Q: What does PBEsol give for Pt$_{2}$NiAgAl$_{6}$ in No. 156?
A: The cell volume per atom is 16 Å³/atom.

Task: estimate the r2SCAN result for HfZr$_{5}$Al$_{2}$N$_{2}$ in No. 38.
Answer: cell volume per atom 17 Å³/atom